K3F2Br (Immm)
functional: DFT (r2SCAN)
remark: doubtful
hole eff. mass (directional harmonic avg.): 1.576 m_0

ScGaAl2N4 (Pm)
functional: mBJ
hole eff. mass (directional harmonic avg.): 2.886 m_0